Calculated properties

r2SCAN+D3(BJ) run on Br6MgSc2 (C2/m, monoclinic), nanosheet, 3 layers finished: mean distance to the closest neighbouring atom = 2.670 Å, out-of-plane distance between the outermost atoms = 16.32 Å, average interlayer spacing = 6.394 Å
HSE06+D3 run on ordered ZrSe1.5Te0.5 (Cc, monoclinic) finished: a = 14.09 Å, lattice parameter b = 7.652 Å, cell length c = 6.632 Å, density = 5.343 g/cm^3, mean distance to the closest neighbouring atom = 2.707 Å, angle between the a and c axes of the conventional cell = 108.0 °
GAM run on Si8Ta2Ti3Zr3 (Pm, monoclinic), neutral Zr vacancy defect (site 1 of 3), 32-atom cell, from the pure elements (remark: doubtful: it includes the strain energy of another functional's geometry) finished: energy of formation = 5.32 eV
LAK run on CaCr2O6 (C2/m, monoclinic) (remark: doubtful: it includes the strain energy of another functional's geometry) finished: ΔHf = -2.27 eV per atom
optB86b-vdW run on 6H-barium metatitanate, Zr replacing Ti (site 1 of 2), 1 in 6 (remark: doubtful: it includes the strain energy of another functional's geometry) finished: substitution energy = -0.81 eV
r2SCAN run on HgSeTe3Zn3 (Amm2, orthorhombic) finished: calculated largest Eg near the Fermi energy = 0.472 eV, calculated energy gap between occupied and unoccupied states = 0.472 eV
r2SCAN+rVV10 run on FH4K5 (Immm, orthorhombic), (100) slab, 5.9 Å film finished: IP = 3.64 eV
SevenNet-l3i5 (machine-learned potential) run on Cr4BC (I422) finished: mixing energy relative to Cr2B and Cr2C in the I4/mcm structure = 0.059 meV/atom
vdW-DF-cx run on Ag2Au5Zr (I4/mmm, tetragonal) finished: density of states N(E) averaged over approximately EF ± 0.4 eV = 0.393 states/eV per atom
LDA run on Ni2TeSe3 (R-3m), sheet, 1 layer finished: electron work function = 4.78 eV
r2SCAN run on C2GaTi4 (Cmcm, orthorhombic) finished: a = 3.152 Å, lattice parameter b = 10.48 Å, cell length c = 11.01 Å
r2SCAN run on La3Zn2 (I4/mmm, tetragonal), Gd replacing La (13-fold site), 1 in 15 (remark: doubtful: the cells may be in different spin or electronic states, so their differences needn't come from the stated change) finished: density of states N(E) averaged over approximately EF ± 0.4 eV = 0.914 states/eV per atom
GW (G0W0 from r2SCAN) run on GeSiO4 (Cmmm), (010) surface, 12.3 Å film finished: calculated smallest valence-to-conduction band gap at the same k-point = 5.796 eV
HSE06 run on Cl10CsRb3Tl2 (Pmm2, orthorhombic) (remark: doubtful: the cell and its end members may not have kept one structure) finished: mixing energy relative to Cs2TlCl5 and Rb2TlCl5 in the I4mm structure = 0.869 meV/atom
PBEsol run on Ca3N8Ta3Zr (R-3m, rhombohedral) finished: density of states N(E) averaged over approximately EF ± 0.4 eV = 0.145 states/eV per atom
PBEsol run on Mo2Nb2V3 (R-3m, rhombohedral), (10-11) slab, 3.7 Å film finished: density of states N(E) averaged over approximately EF ± 0.2 eV = 1.337 states/eV per atom